{"formula": "amorphous InGaZnO4 (cooled at 3 K/ps)", "case": "Zn atom (bonded to 4 O at 1.98 to 2.00 Å), defect-free, quenched sample 7", "xc": "r2SCAN", "remark": "such values missed their lab check; a learned potential made the glass", "quadrupole coupling C_Q of ⁶⁷Zn [MHz]": -13.4, "field-gradient asymmetry η": 0.82}